DFT results

* amorphous Al2O3 bearing 7.2 OH groups per square nanometer, Br atom (bonded to Hf, and to Al of the surface) of intact adsorbed HfBr4, coverage 0.90 × 10¹⁴ cm⁻²: r²SCAN+rVV10 (remark: one small patch, and a learned potential made the glass; the surface is metastable, as it has a lower form; a bond of the surface opens) bond length Br-Hf 2.72 Å, bond length Br-Al (to the surface) 2.55 Å, height above the adsorbate-free surface's top heavy atom 0.5 Å
* dried amorphous SiO2, with strained, exposed Si and 1.4 free OH per nm², Br atom (in Br3Hf; bonded to Hf, and to Si of the surface) of reacted HfBr4 (split into Br3Hf (on O and Si) and Br (on Si)), coverage 0.69 per nm²: r²SCAN+rVV10 (remark: one small patch, and a learned potential made the glass; the surface is metastable, as it has a lower form; other products may be lower) bond length Br-Hf 3.07 Å, bond length Br-Si (to the surface) 2.25 Å, height above the adsorbate-free surface's top heavy atom 0.6 Å
* Mo(110) with one threefold-site O atom per two top-layer Mo atoms (2×1 periodicity), Br atom (bonded to Hf) of intact adsorbed HfBr4, coverage 0.89 × 10¹⁴ cm⁻²: r²SCAN+rVV10 (remark: partly dissociated, with a bond stretched by over 18%) bond length Br-Hf 2.49 Å, height above the adsorbate-free surface's top heavy atom 3.9 Å